When Ba4TiSnO8 [C2/m] is calculated with SevenNet-0 (machine-learned potential), the wavenumber of the lowest-lying optical phonon at the Brillouin zone centre (negative if imaginary) is -224.8 cm⁻¹. We ran DFT (PBEsol) on a freestanding sheet of FeSe (ε_biax = +1% in plane) (remark: doubtful) and found that its wavenumber of the lowest-lying optical phonon at the Brillouin zone centre (negative if imaginary) is 148.6 cm⁻¹. When CuAu-I ordered InGaAs2 [P-4m2] (at 6 GPa) is calculated with DFT (PBEsol), the wavenumber of the lowest-lying optical phonon at the Brillouin zone centre (negative if imaginary) is 43.99 cm⁻¹. We ran DFT-LDA on ordered AlSe0.5S0.5 [R3m] and found that its wavenumber of the lowest-lying optical phonon at the Brillouin zone centre (negative if imaginary) is 74.89 cm⁻¹. We ran MACE-MPA-0 (machine-learned potential) on NbCoNi2Al2 [Amm2] (remark: doubtful: it relaxed to a cell whose proportions differ from the given one's by over 8%) and found that its wavenumber of the lowest-lying optical phonon at the Brillouin zone centre (negative if imaginary) is 20.97 cm⁻¹. When LiSbTe2 [R-3m] is calculated with DFT (PBEsol), the wavenumber of the lowest-lying optical phonon at the Brillouin zone centre (negative if imaginary) is 68.22 cm⁻¹. When NaInCl4 [R-3m] is calculated with PET-MAD-S 1.6 (machine-learned potential), the wavenumber of the lowest-lying optical phonon at the Brillouin zone centre (negative if imaginary) is -86.59 cm⁻¹. When In4AsN3 [P-43m] (under uniaxial strain of +1.5% in the [111] direction) is calculated with PET-MAD-S 1.6 (machine-learned potential), the wavenumber of the lowest-lying optical phonon at the Brillouin zone centre (negative if imaginary) is 90.01 cm⁻¹. When HfZr2S5Se [P3m1] is calculated with PBE+D3(BJ), the wavenumber of the lowest-lying optical phonon at the Brillouin zone centre (negative if imaginary) is 24.13 cm⁻¹. We ran SevenNet-0+D3(BJ) (machine-learned potential) on rock-salt GaN [Fm-3m] (-1.5% biaxial strain in the (001) plane) and found that its wavenumber of the lowest-lying optical phonon at the Brillouin zone centre (negative if imaginary) is -145.6 cm⁻¹. We ran SevenNet-l3i5 (machine-learned potential) on La2PbSnO6 [R-3] and found that its wavenumber of the lowest-lying optical phonon at the Brillouin zone centre (negative if imaginary) is 69.41 cm⁻¹. We ran EAM (force field) on Fe3CoPt2 [P3m1] and found that its wavenumber of the lowest-lying optical phonon at the Brillouin zone centre (negative if imaginary) is 48.13 cm⁻¹.